Within RPBE//rev-vdW-DF2, *CFO → *CF + *O over Pt(111) (remark: not checked against measurements) is found to have an energy of reaction with all species adsorbed separately of 0.84 eV.
Within RPBE//r2SCAN+rVV10, the etch step (*Ge)SiBr3 + Br(g) → *Ge• + SiBr4(g) (Br• breaking the last Si-Ge back bond, from the Si side) on Ge(111) terminated with one H per outermost Ge atom (1.25 nm² cell) (remark: not checked against measurements; without the halogen atom's spin-orbit coupling) is found to have an overall reaction energy at the most favorable site found, separated reactants to separated products of -1.69 eV.